DFT results

We ran DD-r²SCAN + one-dimensional multiphonon theory with HSE06 coupling on Ba on Hf's site next to interstitial H in monoclinic HfO2 (P21/c) (net spin 1 μB at charge 0 and 0 μB at charge -1, in a metastable form at charge -1) (remark: one charge is never the lowest (negative U); the host also self-traps holes; from an extrapolated curve; such values missed their lab check badly, and real capture can be far faster) and found that its direct multiphonon capture cross-section at 300 K (hole capture at charge -1) is 4.1e-15 cm².